Computed values

AuCs$_3$I$_2$ in I4/mmm, No. 139 | DFT-LDA | average electron effective mass 0.50 m₀
AlGaSbBi in I2$_1$2$_1$2$_1$, No. 24 | HSE06 hybrid DFT | average electron effective mass 0.02 m₀
BiYK$_2$S$_4$ in P2/m, No. 10 | DFT (PBEsol) | average electron effective mass 0.40 m₀
BeCd$_3$S$_2$Se$_2$ in R3m, No. 160 | r2SCAN meta-GGA | average electron effective mass 0.16 m₀
Cu$_2$Sc$_2$Sr$_3$O$_5$Se$_2$ in I4/mmm, No. 139 | DFT (PBEsol) | average electron effective mass 0.29 m₀
AlCsS$_2$ in Ama2, No. 40 | r2SCAN meta-GGA | average electron effective mass 0.41 m₀
SnTiZrS$_6$ in P3m1, No. 156 | rVV10 (remark: doubtful) | average electron effective mass 0.88 m₀
CdPb$_4$STe$_4$ in R3m, No. 160 | TASK | average electron effective mass 0.17 m₀
CdCaBr$_2$ in R-3m, No. 166 | HSE06 hybrid DFT | average electron effective mass 0.37 m₀
KLi2As in R-3m | DFT (PBEsol) | average electron effective mass 0.17 m₀
Zn$_2$SrO$_3$ in Cmmm, No. 65 | DFT (PBEsol) | average electron effective mass 0.32 m₀
Ca3HgF8 in Pm-3m | DFT-LDA | average electron effective mass 0.62 m₀
Cs2Te5 in C2/m | DFT (PBEsol) (remark: doubtful: the gap is so narrow that the bands may be inverted) | average electron effective mass 0.11 m₀
PtRbO$_6$Br in P312, No. 149 | r²SCAN+D3(BJ)-ATM | average electron effective mass 1.95 m₀
Rb$_5$Cs$_3$S$_4$ in Pm, No. 6 | r2SCAN meta-GGA | average electron effective mass 0.34 m₀
SnCdPbSe$_3$ in P3m1, No. 156 | r2SCAN meta-GGA | average electron effective mass 0.22 m₀
RbAlS2 in Ama2 | DFT (PBEsol) | average electron effective mass 0.37 m₀
Cd$_3$MgS$_3$Se in Pm, No. 6 | DFT (PBEsol) | average electron effective mass 0.14 m₀
HgZnSeTe in Cc | AK13 | average electron effective mass 0.11 m₀
LiK$_2$P in R3m, No. 160 | r2SCAN meta-GGA | average electron effective mass 0.23 m₀
Zn$_3$HgMg$_2$S$_6$ in P3m1, No. 156 | HSEsol | average electron effective mass 0.21 m₀
Li₆YLuP₄ in C2/m | HSE06 hybrid DFT (remark: doubtful) | average electron effective mass 0.32 m₀
ZrBa$_2$S$_2$Se$_2$ in I4/mmm, No. 139 | DFT (PBEsol) (remark: doubtful: the gap is so narrow that the bands may be inverted) | average electron effective mass 0.23 m₀
Hg$_2$AgBS$_4$ in Pmn2$_1$, No. 31 | r2SCAN meta-GGA | average electron effective mass 0.14 m₀